formula & symmetry & case & functional & formation energy [eV/atom] \\
\hline
MnV2F12 & R-3 & - & r2SCAN+U+rVV10 & -2.85 \\
tetragonal CsAg2Te2 & P4/mmm & spin polarisation off & r²SCAN & -0.50 \\
tetragonal Ba6Al2Se9 & I4/m & - & r2SCAN+rVV10 & -2.03 \\
hexagonal Ca27HgC27Se8 & P-6m2 & - & B3LYP & -0.70 \\
monoclinic lanthanum oxyorthosilicate & - & - & HSE06 & -3.46 \\
monoclinic strontium lanthanum aluminate & C2/m & - & r²SCAN & -3.45 \\
tetragonal Ba4Nd2Cu5TaO14 & P4/mmm & - & r²SCAN & -2.39 \\
MgZn4S5 & Imm2 & - & r²SCAN & -1.09 \\